Formula & Case & Theory & Remark & Result \\
\hline
As$_2$Se$_3$ in non-crystalline form & reaction As-Se + HCl → As-Cl + H-Se of one molecule with one As-Se bond, site selected as typical, As–Se distance 2.41 Å, first shell of 3 Se for the attacked As and 2 As for the leaving Se, As–Se–As = 93° & r2SCAN+rVV10 & a learned potential made the glass; the highest of 2 saddles & zero-point correction to the transition-state energy (relative to the free gas and the empty glass) -0.03 eV \\
HfO$_2$ in non-crystalline form & reaction Hf-O + H2S → Hf-SH + H-O of one molecule with one Hf-O bond, at one 2.08 Å bond selected for low transition-state and product energies, attacked Hf coordinated by 6 O, leaving O by 3 Hf, Hf–O–Hf angles of 106° and 147° to the breaking bond & r2SCAN+rVV10 & a learned potential made the glass; other bonds change too; the highest of 2 saddles; the attacked bond doesn't fully break; a higher saddle may lie on the way & zero-point correction to the transition-state energy (relative to the free gas and the empty glass) 0.18 eV \\
densified amorphous SiO2 & reaction Si-O + H2 → Si-H + H-O of one molecule with one Si-O bond, at one 1.63 Å bond picked as typical, with the attacked Si bonded to 4 O, and the leaving O to 2 Si at an angle of 131° to the bond & r2SCAN+rVV10 & the glass is a bond-switching model; a higher saddle may lie on the way & zero-point correction to the transition-state energy (relative to the free gas and the empty glass) 0.14 eV \\
Ge(111) with one H bonded to every outermost Ge atom & etch step (*Ge)2GeI2 + I(g) → (*Ge)GeI3 + *Ge• (I• breaking the Ge-Ge back bond; once the site has reacted with 1 HI), lateral cell area of 1.25 nm² & r2SCAN+rVV10 & its electronic state is in doubt; without the halogen atom's spin-orbit coupling & zero-point correction to the transition-state energy (relative to the separated reactants) -0.01 eV; zero-point correction to the reaction energy (from the separated reactants to the product) -0.01 eV \\